Computed values

## Tl3RbI4 [Cmmm], neutral H at an interstitial site, 32-atom cell
HSE06 hybrid DFT results
remark: doubtful
theoretical widest gap in the density of states around E_F: 1.436 eV

## CoRhSrAs2 [I-4m2], (100) facet, 7.8 Å film
PET-OMat-S (machine-learned potential) results
specific surface energy: 0.76 J m⁻²